Computed values

Within DFT (r2SCAN), the (11-20) surface of ZnCd2Se2Te (P3m1) (8.8 Å film) is found to have a γ_surf of 0.34 J/m^2.